r2SCAN run on (21-34) BaLaSbTe surface (space group R3m) finished: γ_surf = 0.60 J/m^2
r2SCAN run on zircon (ZrSiO4), (110)-oriented surface finished: γ_surf = 1.41 J/m^2